DFT results

[ensemble Monte Carlo (on r²SCAN's valleys corrected by HSE06)] LiYMg2Cd4Te8 (P-3m1), bands: hse06, direction: fastest, kelvin: 300, field: 100, length: 50 (remark: still rising where the simulation ends): maximum drift velocity of electrons = 0.51 10⁷ cm/s
[ensemble Monte Carlo (on r²SCAN's valleys corrected by HSE06)] AgMgBeAlTe4 (I-4), bands: hse06, direction: fastest, kelvin: 300, field: 100, length: 50: maximum drift velocity of electrons = 0.88 10⁷ cm/s, field at which electrons reach 90% of their maximum velocity = 42 kV/cm, fall of the electrons' velocity between the field of its maximum and twice that field = 11 %, drift velocity of electrons at 100 kV/cm = 0.83 10⁷ cm/s, mean energy of electrons at 100 kV/cm = 0.163 eV, mean velocity of electrons over their first 50 nm at 100 kV/cm = 0.98 10⁷ cm/s
[ensemble Monte Carlo (on r²SCAN's valleys corrected by HSE06)] magnesium cadmium zinc telluride Mg2CdZnTe4 (Cm), bands: hse06, direction: fastest, kelvin: 300, field: 100, length: 50: maximum drift velocity of electrons = 1.62 10⁷ cm/s, field at which electrons reach 90% of their maximum velocity = 21 kV/cm, field at the electrons' peak velocity = 29 kV/cm, fall of the electrons' velocity between the field of its maximum and twice that field = 28 %, drift velocity of electrons at 100 kV/cm = 0.84 10⁷ cm/s, mean energy of electrons at 100 kV/cm = 0.866 eV
[ensemble Monte Carlo (on r²SCAN's valleys corrected by HSE06)] zinc-blende ZnSe, bands: hse06, direction: fastest, kelvin: 300, field: 100, length: 50: maximum drift velocity of electrons = 1.83 10⁷ cm/s, field at which electrons reach 90% of their maximum velocity = 22 kV/cm, field at the electrons' peak velocity = 29 kV/cm, fall of the electrons' velocity between the field of its maximum and twice that field = 35 %, drift velocity of electrons at 100 kV/cm = 0.89 10⁷ cm/s, mean energy of electrons at 100 kV/cm = 1.218 eV
[ensemble Monte Carlo (on r²SCAN's valleys corrected by HSE06)] indium aluminum phosphide In5Al4P9 (I-4m2), bands: hse06, direction: fastest, kelvin: 300, field: 100, length: 50: maximum drift velocity of electrons = 0.89 10⁷ cm/s, field at which electrons reach 90% of their maximum velocity = 64 kV/cm, fall of the electrons' velocity between the field of its maximum and twice that field = 8 %, drift velocity of electrons at 100 kV/cm = 0.89 10⁷ cm/s, mean energy of electrons at 100 kV/cm = 0.129 eV, mean velocity of electrons over their first 50 nm at 100 kV/cm = 0.92 10⁷ cm/s
[ensemble Monte Carlo (on r²SCAN's valleys corrected by HSE06)] silicon diselenide (I-42d), bands: hse06, direction: fastest, kelvin: 300, field: 100, length: 50 (remark: with couplings borrowed from higher states): maximum drift velocity of electrons = 0.61 10⁷ cm/s, field at which electrons reach 90% of their maximum velocity = 170 kV/cm, fall of the electrons' velocity between the field of its maximum and twice that field = 10 %, drift velocity of electrons at 100 kV/cm = 0.45 10⁷ cm/s, mean energy of electrons at 100 kV/cm = 0.060 eV, mean velocity of electrons over their first 50 nm at 100 kV/cm = 0.44 10⁷ cm/s
[ensemble Monte Carlo (on r²SCAN's valleys corrected by HSE06)] YAg3Te3 (R-3), bands: hse06, direction: fastest, kelvin: 300, field: 100, length: 50: maximum drift velocity of electrons = 0.32 10⁷ cm/s, field at which electrons reach 90% of their maximum velocity = 9.2 kV/cm, field at the electrons' peak velocity = 15 kV/cm, fall of the electrons' velocity between the field of its maximum and twice that field = 21 %, drift velocity of electrons at 100 kV/cm = 0.24 10⁷ cm/s, mean energy of electrons at 100 kV/cm = 0.170 eV
[ensemble Monte Carlo (on r²SCAN's valleys corrected by HSE06)] zinc beryllium sulfide ZnBeS2 (Pna2_1), bands: hse06, direction: fastest, kelvin: 300, field: 100, length: 50 (remark: with couplings borrowed from higher states): maximum drift velocity of electrons = 1.16 10⁷ cm/s, field at which electrons reach 90% of their maximum velocity = 200 kV/cm, fall of the electrons' velocity between the field of its maximum and twice that field = 11 %, drift velocity of electrons at 100 kV/cm = 0.77 10⁷ cm/s, mean energy of electrons at 100 kV/cm = 0.059 eV, mean velocity of electrons over their first 50 nm at 100 kV/cm = 0.75 10⁷ cm/s